First-principles data

| Compound | Space group | Case | Theory | Result |
|---|---|---|---|---|
| InTe (indium monotelluride) | - | 2D sheet | LDA | ionization energy 5.65 eV |
| Pt$_2$NiPdSi$_2$ | #115 | m/n superlattice, m = 1, n = 1 | LDA | volume 14.3 Å³/atom |